{"formula": "rhombohedral Na₂BiSbO₆", "sg": "R3", "xc": "DFT-r2SCAN", "CBM effective mass [mₑ]": 0.64}
{"formula": "orthorhombic In₃BP₂As₂", "sg": "Pmm2", "xc": "PBEsol+D3(BJ)", "remark": "doubtful: it includes the strain energy of another functional's geometry", "ΔEf [eV/atom]": 0.04}
{"formula": "BiInSe3", "case": "sheet, +1.6% biaxial strain in its plane", "xc": "DFT-PBE", "calculated electronic band gap [eV]": 1.00}
{"formula": "Sn3Ge2Si", "sg": "Cm", "xc": "GFN1-xTB (tight binding)", "compression modulus [GPa]": 66}
{"formula": "tetragonal titanium nickel silicide (TiNiSi₂)", "sg": "P4/mmm", "case": "+1.5% biaxial strain in the (010) plane", "xc": "rSCAN", "density of states N(E) averaged over approximately EF ± 0.2 eV [states/eV per atom]": 0.486, "average Fermi velocity [10⁵ m/s]": 4.362}
{"formula": "orthorhombic lead lanthanum niobium oxide (Pb₂LaNbO₆)", "sg": "Pmm2", "case": "-3% uniaxial strain along [001]", "xc": "DFT-PBE", "remark": "doubtful", "directionally averaged hole effective mass (harmonic mean) [mₑ]": 0.942}
{"formula": "monoclinic GeSn₂N₄", "sg": "P2₁/m", "case": "+2% uniaxial strain along [001]", "xc": "MACE-MPA-0 (machine-learned potential)", "volume per atom [Å3/atom]": 15.6}
{"formula": "hafnium zirconium selenide (Hf₂ZrSe₆)", "case": "2D slab", "xc": "DFT-PBE", "remark": "doubtful: it includes the strain energy of another functional's geometry", "ΔEf [eV/atom]": -1.34}